{"formula": "Pr2ZnAl", "sg": "P4/mmm", "xc": "RPBE", "E_ads of CO (RPBE) [eV]": -0.91}
{"formula": "benitoite-type BaTiSi3O9", "case": "(10-12) face", "xc": "DFT-r2SCAN", "remark": "may be polar", "surface energy [J/m^2]": 1.3}